Simulation summary

formula; space group; case; method; remark; result
Ta7W; R-3m; -; r2SCAN+rVV10, from the optical spectrum; -; Drude plasma energy ħω_p 7.75 eV
ZnBeGe2N4; Pc; -; DD-r2SCANH with spin-orbit coupling; -; DD-r²SCANH E_g(min. direct) − E_g(fundamental) 0.00 eV
LaAuO3; C2/m; -; HSE06 hybrid DFT; -; theoretical electronic band gap 3.59 eV
Mo5Ge3; I4/mcm; wavelength: 250, thickness: 10; PBEsol, for the best-conducting or the mean polarisation; above a zero of ε1 at 0.41 eV that is too damped to count; lowest plasmon energy ħω_p (highest-conductivity or averaged polarization) 21.51 eV
Sr2Bi2S5; P-3m1; temperature: 300; HSE06+D3; -; HSE06 κ_ph(300 K) along the crystallographic c axis from the Peierls–Boltzmann equation 1.27 W m⁻¹ K⁻¹
C15 HfW2; -; pair: Hf W; a learned potential; -; "lowest two-atom swap energy from a machine-learned potential (MLIP-relaxed cells, no DFT relaxation) 2.37 eV; lowest alternative site-ordering energy with the crystal as zero, by MLIP on cells optimised with the MLIP and not DFT (smallest cells, or any cell when clearly below zero) 350 meV per atom"
CuZn2InSe4; I-42m; -; r2SCAN meta-GGA; -; "LTC in the direction of easiest heat flow at 300 K from the phonon Boltzmann equation at the r2SCAN level 8.28 W m⁻¹ K⁻¹; r2SCAN isotope effect P = (κ_pure − κ_nat)/κ_nat on the lattice thermal conductivity at 300 K 1.34 %"
SrGa2O4; P63; (10-10) surface; r2SCAN meta-GGA; -; surface energy per unit area 1.29 J/m^2